Calculated properties

IrRh (Pmmn); r2SCAN; density of states within about 0.2 eV of the Fermi level 1.056 states/eV per atom; Drude plasma energy (mean over directions) 8.842 eV; resistivity times mean free path, ρλ (mean over directions) 4.323 10⁻¹⁶ Ω m²
Y$_6$BiO$_{12}$ (R-3), -0.8% uniaxial strain along [0001]; r2SCAN; lattice constant a 9.931 Å; lattice constant c 9.267 Å; density 5.881 g/cm³; mean distance to the nearest neighbour 2.176 Å; shortest distance from Bi to its first shell of neighbours 2.103 Å; longest distance from Bi to its first shell of neighbours 2.103 Å